## tetragonal La2 Mg1 Si3 Zn4 (P-4m2)
OFR2 results
density of states within about 0.4 eV of the Fermi level: 0.324 states/eV per atom

## Sr3LaPt8 (Cm)
r2SCAN+D3(BJ)-ATM+SOC results
density of states within about 0.4 eV of the Fermi level: 0.567 states/eV per atom

## tetragonal O5 Sr2 Ti2 (P4/mmm)
r2SCAN+rVV10 results
density of states within about 0.4 eV of the Fermi level: 0.320 states/eV per atom

## ThCr2Si2-type SrCo2Si2, neutral Co vacancy (VCo), supercell of 25 atoms
optB86b-vdW results
density of states within about 0.4 eV of the Fermi level: 0.522 states/eV per atom